DFT results

## spinel Sn3N4 (Fd-3m), neutral N vacancy, 28-atom cell
rSCAN results
remark: doubtful
net spin magnetisation per cell: 0.333 μ_B
maximum local spin moment: 0.043 μ_B